Simulation summary

r2SCAN+U gives triclinic Fe₂MgSbO₆ (P1) an effective density of states in the valence band at 300 K of 1.1e+21 cm^-3, a valence-band separation E_v1 − E_v2 within the VBM spin channel of 1.80 eV and an energy offset to the valence-band maximum of the other spin channel of 1.08 eV. r2SCAN+U predicts that rhombohedral V₃Tl₂CsF₁₂ (R3̄m) has an effective density of states in the valence band at 300 K of 2.8e+20 cm^-3, a valence-band separation E_v1 − E_v2 within the VBM spin channel of 0.17 eV and an energy offset to the valence-band maximum of the other spin channel of 2.48 eV. r2SCAN+rVV10 gives trigonal Pd₂MnO₆ (P3̄1m) an effective density of states in the valence band at 300 K of 3.8e+20 cm^-3, a valence-band separation E_v1 − E_v2 within the VBM spin channel of 0.53 eV and an energy offset to the valence-band maximum of the other spin channel of 0.45 eV. r²SCAN predicts that spinel ZnCr2S4 (Fd-3m) has an effective density of states in the valence band at 300 K of 7.6e+20 cm^-3, a valence-band separation E_v1 − E_v2 within the VBM spin channel of 0.00 eV and an energy offset to the valence-band maximum of the other spin channel of 0.14 eV. r2SCAN+U gives rhombohedral UThO₄ (R3̄m) an effective density of states in the valence band at 300 K of 6e+20 cm^-3, a valence-band separation E_v1 − E_v2 within the VBM spin channel of 0.15 eV and an energy offset to the valence-band maximum of the other spin channel of 2.35 eV. r2SCAN+rVV10 predicts that KLiNp2Cl8 (P-1) has an effective density of states in the valence band at 300 K of 3.3e+20 cm^-3, a valence-band separation E_v1 − E_v2 within the VBM spin channel of 0.03 eV and an energy offset to the valence-band maximum of the other spin channel of 2.61 eV. r²SCAN gives LaAl3AmO7 (P21) an effective density of states in the valence band at 300 K of 1.8e+21 cm^-3 and a valence-band separation E_v1 − E_v2 within the VBM spin channel of 0.00 eV. r²SCAN gives K3NpSi2O8 (C2/m) an effective density of states in the valence band at 300 K of 4.9e+20 cm^-3, a valence-band separation E_v1 − E_v2 within the VBM spin channel of 0.30 eV and an energy offset to the valence-band maximum of the other spin channel of 0.70 eV. r²SCAN gives orthorhombic Eu₃Ba₃NaSi₆O₂₀ (Ama2) an effective density of states in the valence band at 300 K of 4.8e+20 cm^-3, a valence-band separation E_v1 − E_v2 within the VBM spin channel of 0.00 eV and an energy offset to the valence-band maximum of the other spin channel of 0.66 eV. r²SCAN gives monoclinic PuSc₂Na₃Se₆ (C2/m) an effective density of states in the valence band at 300 K of 1e+20 cm^-3, a valence-band separation E_v1 − E_v2 within the VBM spin channel of 0.00 eV and an energy offset to the valence-band maximum of the other spin channel of 0.89 eV. r2SCAN+rVV10 predicts that monoclinic Pa₂CuTl₂S₆ (C2/m) has an effective density of states in the valence band at 300 K of 8.7e+20 cm^-3, a valence-band separation E_v1 − E_v2 within the VBM spin channel of 1.04 eV and an energy offset to the valence-band maximum of the other spin channel of 1.10 eV. r²SCAN gives bixbyite ytterbium(III) oxide an effective density of states in the valence band at 300 K of 3.6e+20 cm^-3, a valence-band separation E_v1 − E_v2 within the VBM spin channel of 0.00 eV and an energy offset to the valence-band maximum of the other spin channel of 0.14 eV. r2SCAN+U+rVV10 predicts that C2H9Cl2NNiO4 (P21) has an effective density of states in the valence band at 300 K of 2.9e+20 cm^-3, a valence-band separation E_v1 − E_v2 within the VBM spin channel of 0.00 eV and an energy offset to the valence-band maximum of the other spin channel of 0.37 eV. r2SCAN+U predicts that trigonal W₂CrO₆ (P3) has an effective density of states in the valence band at 300 K of 2.4e+20 cm^-3, a valence-band separation E_v1 − E_v2 within the VBM spin channel of 0.09 eV and an energy offset to the valence-band maximum of the other spin channel of 2.61 eV. r²SCAN predicts that monoclinic Al₃Cm₃Si₃O₁₂N₂ (C2) has an effective density of states in the valence band at 300 K of 7.9e+19 cm^-3, a valence-band separation E_v1 − E_v2 within the VBM spin channel of 0.38 eV and an energy offset to the valence-band maximum of the other spin channel of 0.17 eV. r²SCAN gives Cs2RbCmF6 (Fm-3m) an effective density of states in the valence band at 300 K of 5.1e+21 cm^-3, a valence-band separation E_v1 − E_v2 within the VBM spin channel of 0.00 eV and an energy offset to the valence-band maximum of the other spin channel of 2.75 eV.